Computed values

compound  symmetry  case  functional  result
dicalcium cuprate  Immm  +1.5% [001] uniaxial strain  PBEsol+DMFT  maximum long-time d-shell magnetic moment in the paramagnetic phase 0.758 μB; max. instantaneous d moment 0.908 μB
BaNiLiGa  R3m  -  PBEsol+DMFT  maximum long-time d-shell magnetic moment in the paramagnetic phase 0.082 μB; max. instantaneous d moment 0.950 μB; ratio of the quasiparticle effective mass to the band mass 1.150
ZrTa<sub>2</sub>Nb<sub>3</sub>  P4/mmm  -  PBEsol+DMFT  maximum long-time d-shell magnetic moment in the paramagnetic phase 0.169 μB; max. instantaneous d moment 1.762 μB; ratio of the quasiparticle effective mass to the band mass 1.071
ZrVPb  I4/mmm  -  PBEsol+DMFT  maximum long-time d-shell magnetic moment in the paramagnetic phase 0.565 μB; max. instantaneous d moment 2.045 μB; ratio of the quasiparticle effective mass to the band mass 1.416